compound, symmetry, case, experiment, theory, remark, result
LiBeN, #14, "As_{N}, 1-in-16 replacement", -, optB88-vdW, -, calculated widest gap near the Fermi level 2.400 eV; calculated gap between filled and empty levels 2.400 eV
ScIn3Ga4N8, #6, "As_{N} (site 8 of 8), 1-in-16 replacement", -, HISS, -, calculated widest gap near the Fermi level 2.007 eV; calculated gap between filled and empty levels 2.007 eV
LiLa2FeO6, #148, "Br_{Fe}, 1-in-4 replacement", -, r2SCAN meta-GGA, not the ground state, calculated widest gap near the Fermi level 0.530 eV; calculated gap between filled and empty levels 0.530 eV
NaSrLaF6, P3, "neutral H interstitial, 27-atom cell", -, HSE06 hybrid DFT, -, calculated widest gap near the Fermi level 5.736 eV; calculated gap between filled and empty levels 5.736 eV; net spin moment of the cell 1 μB; largest spin moment on one atom 0.776 μB
Rb2AgCoCl6, #225, "Sn_{Co}, 1-in-4 replacement", -, HISS, -, calculated widest gap near the Fermi level 1.904 eV; calculated gap between filled and empty levels 0.000 eV; net spin moment of the cell 7 μB; largest spin moment on one atom 2.717 μB
SbSeCl, #186, "As_{Se}, 1-in-18 replacement", -, HSE06+D3(BJ), -, calculated widest gap near the Fermi level 0.949 eV; net spin moment of the cell 1 μB; largest spin moment on one atom 0.095 μB
Hf3S2SeTe3, -, sheet, -, HSE06 hybrid DFT, -, calculated widest gap near the Fermi level 0.553 eV; calculated gap between filled and empty levels 0.553 eV
LaTaN2O, P21/m, "Ge substituting for N (4-fold site), 1 in 12", "undoped LaTaN2O (phase not stated): optical gap = 2.0 eV (powder, diffuse reflectance onset)", DFT (PBEsol), doubtful, calculated widest gap near the Fermi level 0.588 eV
RhBiSe, #198, -, -, TASK, -, calculated widest gap near the Fermi level 0.486 eV; calculated gap between filled and empty levels 0.486 eV
HfSn3O8, #3, -, -, PBE0, -, calculated widest gap near the Fermi level 4.918 eV; calculated gap between filled and empty levels 4.918 eV
hexagonal gallium sesquisulfide, -, "I_{S} (site 3 of 3), 1-in-18 replacement", undoped Ga2S3 (Cc): band gap = 2.8 eV, HSE06 hybrid DFT, -, calculated widest gap near the Fermi level 2.000 eV; calculated gap between filled and empty levels 0.000 eV
YTlSeTe, #187, "neutral Se_{i}, 32-atom supercell", -, HSE06 hybrid DFT, -, calculated widest gap near the Fermi level 1.403 eV; calculated gap between filled and empty levels 1.403 eV
CaWO4, P2/c, "Ag substituting for Ca, 1 in 4", -, r2SCAN meta-GGA, -, calculated widest gap near the Fermi level 2.518 eV; calculated gap between filled and empty levels 0.087 eV
CdZn4Te5, #8, -, -, evGW0@r2SCAN, -, calculated widest gap near the Fermi level 2.214 eV; calculated gap between filled and empty levels 2.214 eV
C40 CrSi2, P6222, "S substituting for Cr, 1 in 9", undoped CrSi2 (P6222): band gap = 0.3 eV (approximate value), HSE06 hybrid DFT, -, calculated widest gap near the Fermi level 0.377 eV; calculated gap between filled and empty levels 0.377 eV
NaLiSiH6, #149, "neutral Na_{Si}, 72-atom supercell", -, MS2, "doubtful: the moment doesn't fit the electron count, so bands are partly filled on this k-mesh", calculated widest gap near the Fermi level 2.213 eV; calculated gap between filled and empty levels 0.000 eV